DFT results

- rhombohedral Ti(SO4)2 (R3): r2SCAN elastic constant C15 -0.8 GPa
- monoclinic Nb2O2(Se2O5)(SeO3)2 (Pc): r2SCAN elastic constant C11 93.9 GPa, elastic constant C12 5.4 GPa, elastic constant C13 25.5 GPa, elastic constant C22 67.4 GPa, elastic constant C23 8.6 GPa, elastic constant C33 100 GPa
- orthorhombic CaBiGaB2O7 (Cmm2): r2SCAN elastic constant C11 291 GPa, elastic constant C12 106 GPa, elastic constant C13 96.5 GPa, elastic constant C22 273 GPa, elastic constant C23 86.5 GPa, elastic constant C33 245 GPa
- monoclinic YSnF7 (P2_1): r2SCAN elastic constant C46 5.1 GPa